Calculated properties

formula, space group, method, result, observed
monoclinic CaHBO3, P21, r²SCAN+rVV10, volumetric mass density 2.63 g/cc; decomposition energy ΔEd (compound minus competing phases) 9 meV per atom; E_coh per atom 5.84 eV/atom, -
FeNiAs2, P21/m, r²SCAN, volumetric mass density 7.72 g/cc; decomposition energy ΔEd (compound minus competing phases) 37 meV per atom; E_coh per atom 3.94 eV/atom; N(EF) 0.45 per eV per atom, -
tetragonal ordered Ba2TaW0.5Mo0.5O6, I41/amd, r²SCAN, volumetric mass density 8.37 g/cc; E_coh per atom 6.53 eV/atom, -
C14 SrMg2, P63/mmc, r²SCAN, volumetric mass density 2.40 g/cc; decomposition energy ΔEd (compound minus competing phases) -40 meV per atom; E_coh per atom 1.85 eV/atom; N(EF) 0.67 per eV per atom, -
LaNiGa2, Cmmm, r²SCAN+rVV10, volumetric mass density 7.17 g/cc; decomposition energy ΔEd (compound minus competing phases) -5 meV per atom; E_coh per atom 4.48 eV/atom; N(EF) 0.64 per eV per atom, -
trigonal K2BaTe2, P-3m1, r²SCAN, volumetric mass density 3.56 g/cc; decomposition energy ΔEd (compound minus competing phases) 47 meV per atom; E_coh per atom 3.19 eV/atom, -
orthorhombic Ni4B3, -, r²SCAN, volumetric mass density 7.72 g/cc; decomposition energy ΔEd (compound minus competing phases) -19 meV per atom; E_coh per atom 5.59 eV/atom; N(EF) 0.39 per eV per atom, "density 7.55 g/cm³ (o-Ni4B3, orthorhombic)"
monoclinic K2TlBiF6, P21, r²SCAN+rVV10, volumetric mass density 5.30 g/cc; decomposition energy ΔEd (compound minus competing phases) 41 meV per atom; E_coh per atom 3.85 eV/atom, -
rhombohedral LiDy3Rh3, R-3, PBE, volumetric mass density 9.70 g/cc; decomposition energy ΔEd (compound minus competing phases) 56 meV per atom; N(EF) 0.49 per eV per atom, -
tetragonal Mg2MnPt3, P4/mmm, r²SCAN, volumetric mass density 12.50 g/cc; E_coh per atom 4.79 eV/atom; N(EF) 0.23 per eV per atom, -
tetragonal TiNb4Si3, I4/mcm, r²SCAN, volumetric mass density 6.60 g/cc; decomposition energy ΔEd (compound minus competing phases) -50 meV per atom; E_coh per atom 6.35 eV/atom; N(EF) 0.26 per eV per atom, -
cubic PdSn, P213, r²SCAN, volumetric mass density 9.99 g/cc; E_coh per atom 4.04 eV/atom; N(EF) 0.166 per eV per atom, -
monoclinic Ca4Ni3C5, C2/m, r²SCAN, volumetric mass density 3.54 g/cc; E_coh per atom 5.29 eV/atom; N(EF) 0.20 per eV per atom, -
Tl2Cd3Te4, Ibam, PBE, volumetric mass density 6.38 g/cc; decomposition energy ΔEd (compound minus competing phases) 63 meV per atom; E_coh per atom 2.11 eV/atom, -
MgAgP, F-43m, r²SCAN, volumetric mass density 4.77 g/cc; E_coh per atom 3.06 eV/atom, -
monoclinic Ba4Cu3MoO12, C2/m, r²SCAN, volumetric mass density 6.45 g/cc; decomposition energy ΔEd (compound minus competing phases) 60 meV per atom; E_coh per atom 4.96 eV/atom, -
Cs3Au3Sb2, Cmce, r²SCAN, volumetric mass density 6.39 g/cc; decomposition energy ΔEd (compound minus competing phases) -44 meV per atom; E_coh per atom 2.76 eV/atom, -
orthorhombic CaFeO3, -, r²SCAN, volumetric mass density 4.53 g/cc; decomposition energy ΔEd (compound minus competing phases) -31 meV per atom; E_coh per atom 5.33 eV/atom; N(EF) 0.06 per eV per atom, -
DyIr2B2, Fddd, PBE, volumetric mass density 12.85 g/cc; N(EF) 0.46 per eV per atom, -
cubic Cs2ScTlH6, Fm-3m, r²SCAN, volumetric mass density 4.36 g/cc; decomposition energy ΔEd (compound minus competing phases) 106 meV per atom; E_coh per atom 2.39 eV/atom, -
rhombohedral KPdO3, R-3, r²SCAN, volumetric mass density 4.40 g/cc; E_coh per atom 3.43 eV/atom; N(EF) 0.12 per eV per atom, -
orthorhombic BaPt, Cmcm, PBE, volumetric mass density 9.17 g/cc; decomposition energy ΔEd (compound minus competing phases) 53 meV per atom; E_coh per atom 4.46 eV/atom; N(EF) 0.13 per eV per atom, -
CaMn6P4, P-6m2, PBE, volumetric mass density 5.82 g/cc; decomposition energy ΔEd (compound minus competing phases) 21 meV per atom; E_coh per atom 4.19 eV/atom; N(EF) 0.66 per eV per atom, -
Pb2(PO4)I, P-1, r²SCAN, volumetric mass density 6.58 g/cc; decomposition energy ΔEd (compound minus competing phases) 11 meV per atom; E_coh per atom 4.53 eV/atom, -
triclinic Na3Mn2Sb3O12, P1, r²SCAN+U, volumetric mass density 5.06 g/cc; decomposition energy ΔEd (compound minus competing phases) 28 meV per atom, -
rhombohedral MnMo2O7, R-3, r²SCAN, volumetric mass density 3.10 g/cc; decomposition energy ΔEd (compound minus competing phases) 31 meV per atom; E_coh per atom 5.53 eV/atom, -
monoclinic Rb3Ni3PtO8, C2/m, r²SCAN+U, volumetric mass density 6.17 g/cc; decomposition energy ΔEd (compound minus competing phases) 75 meV per atom; N(EF) 0.02 per eV per atom, -
hexagonal YHTe, P63/mmc, PBE, volumetric mass density 6.11 g/cc; decomposition energy ΔEd (compound minus competing phases) 42 meV per atom; E_coh per atom 4.08 eV/atom, -
Ti3Ru3SiSb2, P-62m, r²SCAN, volumetric mass density 8.16 g/cc; E_coh per atom 5.32 eV/atom; N(EF) 0.81 per eV per atom, -
orthorhombic SrMnO2, Pnma, r²SCAN+U, volumetric mass density 5.24 g/cc; decomposition energy ΔEd (compound minus competing phases) -20 meV per atom, -
rhombohedral PtGeF6, R-3, r²SCAN, volumetric mass density 6.23 g/cc; decomposition energy ΔEd (compound minus competing phases) 50 meV per atom; E_coh per atom 3.83 eV/atom, -
alpha-LiGaO2, -, r²SCAN, volumetric mass density 5.13 g/cc; E_coh per atom 4.70 eV/atom, "LiGaO2 (orthorhombic, class 2mm, Pna21): density 4.19 g/cm³"